formula  case  theory  remark  N 1s core-electron binding energy shift (ΔCEBE), zeroed at the interior average of the amorphous Si₃N₄ film without the defect [eV]
Si₃N₄ on (001)-oriented Si  N atom (bonded to 4 Si at 1.83 to 1.95 Å; 5.4 Å from the defect's centre; 0.6 Å into the amorphous Si3N4 from the interface) at a Si vacancy with added 2 H (charge +1; spin moment 1 μB; 3.8 Å into the Si from the interface) in a stack  HSE06 ΔSCF  atoms' shifts narrowly missed their lab check; one small model of the interface; the mean of any spin-split line  1.58